- MoIr [Amm2, No. 38]: PET-OMat-S (machine-learned potential) ΔHf -0.20 eV/atom